## CsScO2 [P6_3/mmc]
MACE-MPA-0 (machine-learned potential) results
ΔEf: -2.66 eV per atom

## NiPtH6 [R-3]
rSCAN results
remark: doubtful: it includes the strain energy of another functional's geometry
ΔEf: 0.09 eV per atom

## LaZrBiO6 [P312]
PBEsol results
ΔEf: -2.45 eV per atom

## Al3GaS2Se4 [Cm]
PBEsol results
ΔEf: -0.79 eV per atom

## MgZn3S2Te2 [R3m]
r2SCAN+SOC results
remark: doubtful: it includes the strain energy of another functional's geometry
ΔEf: -0.78 eV per atom

## Ag2HfBr6 [P-31m]
PET-OMAD-S+D3(BJ) (machine-learned potential) results
ΔEf: -1.10 eV per atom

## MnFeO2 [P4/mmm]
rVV10 results
ΔEf: -1.09 eV per atom

## KPbF3 [Pmmn]
r2SCAN+D3(BJ) results
remark: doubtful: it includes the strain energy of another functional's geometry
ΔEf: -2.67 eV per atom

## CaLaRhCo [Amm2]
r2SCAN results
remark: doubtful: it relaxed to a cell whose proportions differ from the given one's by over 8%
ΔEf: -0.22 eV per atom

## In3GaPAs3 [Amm2]
r2SCAN results
ΔEf: -0.37 eV per atom

## NbIr2 [I4/mmm]
MACE-MPA-0 (machine-learned potential) results
ΔEf: -0.20 eV per atom

## YScIn2N4 [R3m]
PBEsol results
ΔEf: -0.91 eV per atom

## Sr5Mg3Ge4 [P-43m]
PBEsol results
ΔEf: -0.41 eV per atom

## YAlHfN2 [C2/m]
rVV10 results
ΔEf: -1.21 eV per atom

## MgLaGe2 [P4/mmm]
optB88-vdW results
ΔEf: -0.50 eV per atom

## Ba4PBiO [I4mm]
SevenNet-l3i5+D3(BJ) (machine-learned potential) results
ΔEf: -1.48 eV per atom

## Y2ScSi6 [P6/mmm]
r2SCAN results
ΔEf: -0.49 eV per atom

## TaTi2Mo3 [P4/mmm]
PET-MAD-S 1.6 (machine-learned potential) results
ΔEf: -0.11 eV per atom

## Ba3In2O6 [I4/mmm]
r2SCAN results
ΔEf: -2.41 eV per atom

## MgGaP [P4/nmm]
PBEsol results
ΔEf: -0.33 eV per atom

## Ga5AlSb4As2 [P3m1]
MACE-MPA-0 (machine-learned potential) results
ΔEf: -0.09 eV per atom

## CdInPSe [R3m]
PBEsol+D3 results
remark: doubtful: it includes the strain energy of another functional's geometry
ΔEf: -0.38 eV per atom

## CdAl4As4Te [R3m]
LAK results
remark: doubtful: it includes the strain energy of another functional's geometry
ΔEf: -0.51 eV per atom

## BaMgS2 [Pmmn]
HSE06 results
ΔEf: -1.94 eV per atom